{"compound": "Sn on Zn's site near the interface of amorphous Al2O3 on amorphous InGaZn4O7", "system": "2.7 Å into the amorphous InGaZn4O7 from interface 2, at a site bonded to 4 O", "method": "HISS", "remark": "one site in one model; not converged with the cell's size; the same calculation in HSE06 missed its lab check", "disproportionation energy U_eff for 2 D^q → D^(q+1) + D^(q−1), q = +1 [eV]": -1.78}
{"compound": "Si on C's site near the interface of SiO2 on 4H-SiC(1-100)", "system": "0.2 Å into the amorphous SiO2 from interface 2, at a site bonded to 1 O + 3 Si", "method": "HISS", "remark": "one site in one model; the same calculation in HSE06 missed its lab check", "disproportionation energy U_eff for 2 D^q → D^(q+1) + D^(q−1), q = -1 [eV]": 0.45}